Within r2SCAN, an oxygen interstitial defect in InZr₄N₂ (Cmcm) is found to have a binding energy of one added O atom of 4.10 eV, a volume that one added O atom takes up of 7.2 Å³ and a change of the cell's net moment with one O atom added of 0.00 μB.
Within r2SCAN, interstitial O in NbGe (P213) (remark: with a doubt in its output) is found to have a binding energy of one added O atom of 2.08 eV.
Within r2SCAN+U, interstitial oxygen in W₂CoYO₈ (P1) is found to have a binding energy of one added O atom of 1.44 eV, a volume that one added O atom takes up of 7.0 Å³, a change of the cell's net moment with one O atom added of 2 μB and a size of the change of volume on adding one O atom of 7.04 Å³.
Within BEEF-vdW, an oxygen interstitial defect in Ga₄Mg₈Sr (I4/mmm) is found to have a binding energy of one added O atom of 4.86 eV, a volume that one added O atom takes up of -7.6 Å³ and a change of the cell's net moment with one O atom added of 0.00 μB.
Within r2SCAN, interstitial oxygen in Zr₅O₂N (C2/c) is found to have a binding energy of one added O atom of 4.84 eV, a volume that one added O atom takes up of 0.7 Å³ and a change of the cell's net moment with one O atom added of 0.00 μB.
Within r2SCAN, an oxygen interstitial defect in Fe₇Mn₂ (P3̄m1) (remark: with a doubt in its output) is found to have a binding energy of one added O atom of 1.96 eV.
An oxygen interstitial defect in NbHf₂C₂ (C2/c) was studied in r2SCAN, where its binding energy of one added O atom equals 5.29 eV, its volume that one added O atom takes up equals -1.2 Å³ and its change of the cell's net moment with one O atom added equals 0.00 μB.
Within PBEsol, interstitial O in Fe4AlSi3 (P4/mmm) is found to have a binding energy of one added O atom of -0.21 eV, a volume that one added O atom takes up of 9.2 Å³ and a change of the cell's net moment with one O atom added of 0.00 μB.
Within r2SCAN, an oxygen interstitial defect in Sc₈C₄N (R3̄m) is found to have a binding energy of one added O atom of 6.72 eV, a volume that one added O atom takes up of -6.0 Å³ and a change of the cell's net moment with one O atom added of -0.03 μB.
Within r2SCAN, an oxygen interstitial defect in GaZr₂C (P6₃/mmc) (remark: with the framework broken) is found to have a binding energy of one added O atom of 3.69 eV.
An oxygen interstitial defect in V₂Hf₂C₃ (C2/m) was studied in r2SCAN, where its binding energy of one added O atom equals 3.31 eV, its volume that one added O atom takes up equals 1.0 Å³ and its change of the cell's net moment with one O atom added equals 0.00 μB.
An oxygen interstitial defect in Pd₅B (P2₁/c) was studied in r2SCAN, where its binding energy of one added O atom equals -0.84 eV, its volume that one added O atom takes up equals 14.1 Å³ and its change of the cell's net moment with one O atom added equals 0.00 μB.
Within r2SCAN, an oxygen interstitial defect in Al₄Co (Cmmm) (remark: with a doubt in its output) is found to have a binding energy of one added O atom of 3.64 eV.
Interstitial O in Fe7Pt6 (R-3m) was studied in r2SCAN, where its binding energy of one added O atom equals -0.26 eV, its volume that one added O atom takes up equals 13.8 Å³ and its change of the cell's net moment with one O atom added equals 1.66 μB.
An oxygen interstitial defect in Cu₃Sr₆N₅ (P4₂mc) was studied in r2SCAN (remark: may include the filling of a band), where its binding energy of one added O atom equals 2.60 eV.
Interstitial O in V5SiC2 (I4/mcm) was studied in r2SCAN, where its binding energy of one added O atom equals 1.38 eV, its volume that one added O atom takes up equals 8.4 Å³ and its change of the cell's net moment with one O atom added equals 0.00 μB.